Simulation summary

r2SCAN+rVV10 gives the Mn_5 cluster on Ru(0001) with a 1/4 ML (2×2) O overlayer in hcp hollow sites (most stable flat-lying geometry) (remark: the slab's magnetism may be an artefact) a smallest Mn-Mn separation within the cluster of 2.61 Å, a shortest distance to a surface O atom of 1.93 Å, a net atomic charge summed over the cluster, Bader method of 2.64 e, a Hirshfeld-partitioned net spin moment on the supported cluster of 4.1 μ_B and a cluster adhesion energy referenced to the unrelaxed gas-phase cluster in its supported shape (positive means bound) of 12.50 eV. r2SCAN+rVV10 gives Mn_n (n = 3) on O-precovered W(110) (½ ML O in threefold hollows, 2×1 periodicity) (lowest-energy isomer located, incl. any surface reaction) (remark: it reacts with the surface, and a lower structure may well be missing) a smallest Mn-Mn separation within the cluster of 2.66 Å, a shortest distance to a surface O atom of 1.85 Å, a net atomic charge summed over the cluster, Bader method of 2.76 e, a Hirshfeld-partitioned net spin moment on the supported cluster of 3.6 μ_B and a cluster adhesion energy referenced to the unrelaxed gas-phase cluster in its supported shape (positive means bound) of 7.68 eV.